DFT results

When a substitutional Fe impurity at the Ni site (Fe_Ni) in MoNiAl₁₀ (space group R-3) (1 in 4) is calculated with DFT-PBEsol, the density of states within about 0.4 eV of the Fermi level is 0.489 states/eV per atom.

When a substitutional Sn impurity at the Mg site (Sn_Mg) in MgZrRuRh (space group P4mm) (1 in 8) is calculated with HSEsol, the density of states within about 0.4 eV of the Fermi level is 0.300 states/eV per atom.

When a neutral Mo vacancy defect (v_Mo) in Zr₂WMoC₄ (space group P2/m) (32-atom cell) is calculated with DFT-r2SCAN, the density of states within about 0.4 eV of the Fermi level is 0.301 states/eV per atom.

We ran DFT-PBEsol on a substitutional Li impurity at the Cu site (Li_Cu) (6-fold site) in CuFeSb (space group R-3m) (1 in 8) and found that its density of states within about 0.4 eV of the Fermi level is 0.753 states/eV per atom, its spin polarisation near the Fermi level is -41.08 %, its net spin moment of the cell is 13.91 μB and its largest spin moment on one atom is 1.905 μB.